Compound  Symmetry  Functional  Remark  net magnetic moment μ [μ_B/atom]
Au$_{2}$InLa$_{2}$Sb  I$\bar{4}$2d, No. 122  PBE  -  0.0
AgO$_{3}$V  I$\bar{4}$m2, No. 119  PBE  -  0.0
H$_{4}$O$_{8}$Si$_{3}$  C2, No. 5  r2SCAN+rVV10  -  0.0
CsMo$_{2}$O$_{8}$V  P$\bar{3}$m1, No. 164  PBE  -  0.2
Co$_{2}$NaO$_{6}$Sc  Pmc2$_{1}$, No. 26  r²SCAN  -  0.2
Ba2Ge5S12  P1  HSEsol  -  0.0
RbPaS3  Pnma  r²SCAN  -  0.0
BaCu$_{2}$Se$_{4}$Si  Ama2, No. 40  PBE  -  0.0
ClOSc$_{2}$  P$\bar{3}$m1, No. 164  r2SCAN+rVV10  -  0.0
B$_{8}$CoFe$_{3}$  Pm, No. 6  r²SCAN  -  0.1
O3-NaVS2  R-3m  r²SCAN  -  0.0
CoCsO$_{3}$  P6$_{3}$/mmc, No. 194  r²SCAN  -  0.4
DyKS$_{2}$  R$\bar{3}$m, No. 166  r2SCAN+rVV10  4f moments left out  0.0
AgBr$_{6}$PtRb$_{2}$  I4/mmm, No. 139  HSEsol  -  0.1
YZnSi  P-6m2  r²SCAN  -  0.0
C$_{7}$N  R$\bar{3}$m, No. 166  r²SCAN  -  0.0
B$_{2}$CLaPt$_{2}$  I4/mmm, No. 139  r²SCAN  -  0.0
KPt4Ga2  I4/mcm  r²SCAN  -  0.0
AlMg$_{3}$NaS$_{5}$  Cm, No. 8  r2SCAN+rVV10  -  0.0
CsCuMoSe$_{4}$  I$\bar{4}$, No. 82  HSEsol  -  0.0
Li$_{4}$O$_{9}$Ti$_{2}$V$_{3}$  C2/m, No. 12  r2SCAN+U  the magnetic order is undecided  0.0
BrRhTe  P3m1, No. 156  PBE  -  0.0
Sr2CoWO6  P-1  r2SCAN+U  -  0.0
Be$_{5}$N$_{3}$Ni  P$\bar{6}$m2, No. 187  r²SCAN  -  0.0
BHMg$_{2}$Ni$_{6}$  Fm$\bar{3}$m, No. 225  r²SCAN  -  0.0
ScTi4PdBi2  I4/mcm  PBE  -  0.3
KBa4Sb3O  I4/mcm  r2SCAN+rVV10  -  0.0
Cs$_{3}$F$_{9}$Ho$_{2}$  R3m, No. 160  r²SCAN  4f moments left out  0.0
AlCsI$_{4}$  I4$_{1}$/amd, No. 141  r2SCAN+rVV10  -  0.0
RuTa3S6  P6322  r²SCAN  -  0.0
Cu3PtO4  P2/c  r²SCAN  -  0.0
AgSr2CuO4  P4/mmm  r²SCAN  -  0.0